When a (110)-oriented surface of BaSi₆ON₈ (Imm2) (outermost layer half a layer of Ba, subsurface N, from the bulk band edges) is calculated with HSE06, the E_vac − E_VBM is 5.52 eV.

We ran r2SCAN with HSE06 band edges on the F_O defect in bismuth scandate (C2/c) (8f position, fractional coordinates 0.15, 0.03, 0.83, synthesis conditions most favouring the defect) and found that its midgap formation energy is -0.27 eV.

When the (010) surface of Cs2RbCo(CN)6 (P21/c) (ending in N (out of CN2) over CN (out of CN2), C, Cs, N, C, RbCo, C, N, Cs, C, CN2, CN2 and C, from the bulk band edges) is calculated with r2SCAN, the CBM depth below vacuum is 2.69 eV.

We ran r2SCAN on a (100)-oriented surface of jeppeite (potassium hexatitanate) (outermost layer half a layer of O, subsurface K, from the bulk band edges) and found that its E_vac − E_VBM is 6.17 eV.

We ran r2SCAN with HSE06 band edges on the V_Al defect in BaAlNbO₅ (C2/c) (in the growth regime where the defect forms most readily) and found that its formation energy E_f of the defect with charge +3 for a Fermi level at the top of the valence band is -1.31 eV, its formation energy E_f of the defect with charge +2 for a Fermi level at the top of the valence band is 0.02 eV, its formation energy E_f of the defect with charge 0 for a Fermi level at the top of the valence band is 3.62 eV, its formation energy E_f of the defect with charge -1 for a Fermi level at the top of the valence band is 5.28 eV and its formation energy E_f of the defect with charge -3 for a Fermi level at the top of the valence band is 8.70 eV.

When the Al_Ge-F_O complex in α-quartz germanium oxide is calculated with PBE0 (remark: Al_Ge–F_O(-2) is lower with its parts further apart), the binding energy ((Al_Ge-F_O) (q = -2) from Al_Ge (q = -1) + F_O (q = -1), isolated defects minus complex) is -0.88 eV.

We ran r2SCAN+U on a (0001)-oriented surface of MnPdTeO₆ (P-31c) (outermost layer half a layer of Mn, subsurface 3 O) and found that its mean tensile surface stress (τ_11 + τ_22)/2 is -2.3 N/m.

When a (101)-oriented surface of Hf₂ON₂ (I4/mmm) (outermost layer N, subsurface Hf, from the bulk band edges) is calculated with r2SCAN, the CBM depth below vacuum is 2.87 eV.

When a (100)-oriented surface of Ca₂Mg₂In₂N (I4₁/amd) (outermost layer Ca₂Mg₂In₂N, subsurface Ca₂Mg₂In₂N) is calculated with r2SCAN, the N surface-atom displacement along the outward normal, referenced to the slab center is -0.03 Å.

When a dilute Zn impurity in Sr₂Cu₂O₅ (Pbam) is calculated with r2SCAN (remark: it replaces Cu), the solution enthalpy at the solid solubility limit is 0.53 eV and the relaxation volume ΔV_rel is 3.5 Å³ per solute atom.

We ran r2SCAN on the neutral V_Sb defect in Ba₂Mn₃Sb₂O₂ (I4/mmm) (in the antimony-rich limit) and found that its defect formation energy (no ionic relaxation) is 3.53 eV and its net moment change is 0.4 μB.

We ran r2SCAN+rVV10 on C₂H₅ClZn (Pbca) and found that its layer height h from lowest to highest nucleus is 10.36 Å, its interlayer d-spacing of the bulk is 10.63 Å and its nearest atom-pair distance across the interlayer gap is 2.35 Å.

We ran r2SCAN with HSE06 band edges on the Cr_Sb defect in kyawthuite (bismuth antimonate) (in the growth regime where the defect forms most readily) and found that its midgap formation energy is 1.50 eV.

We ran HSE06 on V on Si's site in Ba2SiSe4 (P21/m) and found that its (1+/0) level relative to the valence band maximum is 0.81 eV, its (1+/0) level's depth below the conduction band minimum is 2.44 eV, its (0/1-) level relative to the valence band maximum is 1.49 eV, its (0/1-) level's depth below the conduction band minimum is 1.76 eV, its (1-/2-) level relative to the valence band maximum is 2.90 eV and its (1-/2-) level's depth below the conduction band minimum is 0.35 eV.

When the (001) surface of Gd3MnI3 (P21/m) (ending in I over I and Gd) is calculated with r2SCAN+rVV10, the I surface-atom displacement along the outward normal, referenced to the slab center is 0.10 Å.

When a (001)-oriented surface of MoSi2-type TaNi₂ (outermost layer Ni, subsurface Ta) is calculated with r2SCAN, the Ni surface-atom displacement along the outward normal, referenced to the slab center is -0.06 Å.

When a (10-110)-oriented surface of SnSb₂Te₄ (R-3m) (outermost layer Te, subsurface Sb, from the bulk band edges) is calculated with HSE06, the CBM depth below vacuum is 4.00 eV.

When N on O's site in GaNbO4 (C2/m) (site 4i at 0.36 0 0.3) is calculated with r2SCAN with HSE06 band edges, the number of unpaired electrons in the +1 charge state is 2, the number of unpaired electrons in the 0 charge state is 1 and the number of unpaired electrons in the -1 charge state is 0.00.

When a (10-10)-oriented surface of Ti₄AlC₃ (P6₃/mmc) (outermost layer Al (out of Ti₂AlC₂), subsurface 2 Ti (out of Ti₄C₂), 2 C (out of Ti₂AlC₂), Ti₂Al (out of Ti₂AlC₂), Ti₂C₂ (out of Ti₄C₂), Ti₂C₂ (out of Ti₂AlC₂) and Ti₂AlC₂) is calculated with r2SCAN, the Al surface-atom displacement along the outward normal, referenced to the slab center is -0.49 Å.

We ran HSE06 on the V_Sb defect in InSbSe (Pm) (1a position with (x, y, z) = (0.2, 0, 0.39)) and found that its (1+/0) level relative to the valence band maximum is 0.05 eV, its (1+/0) level's depth below the conduction band minimum is 1.31 eV, its (0/1-) level relative to the valence band maximum is 0.68 eV and its (0/1-) level's depth below the conduction band minimum is 0.67 eV.

When the Sb_Te defect in Cu₂TiTe₃ (C2/m) (4i site at (0.25, 0, 0.21), under the growth conditions most favorable for the defect) is calculated with r2SCAN with HSE06 band edges, the midgap formation energy is 0.32 eV.

We ran r2SCAN with HSE06 band edges on the Mg_Cu defect in stannite CuZn₂InS₄ (I-42m) and found that its (1+/0) level relative to the valence band maximum is 2.02 eV and its (1+/0) level's depth below the conduction band minimum is 0.03 eV.

When the C_O defect in zinc selenite (Pnma) (8d site (0.19, 0.08, 0.37)) is calculated with r2SCAN with HSE06 band edges (remark: further charges may be stable), the 0–0 transition energy for hole capture starting from charge state -2 is 2.78 eV, the lattice reorganization energy λ (h⁺ capture, initial q = -2) is 1.27 eV, the mean phonon energy of the q → q + 1 hole-capture transition with q = -2 is 32 meV, the lower bound on the HR factor for hole capture at charge -2 is 39.6, the classical hole capture barrier (q = -2) is 0.45 eV and the peak photon energy emitted if hole capture by the -2 charge state is radiative is 1.51 eV.

When a neutral Ru vacancy in Y4Ru3Au (P4/mmm) (site 1c at 0.5 0.5 0, Ru-rich) is calculated with r2SCAN, the formation enthalpy is 0.57 eV.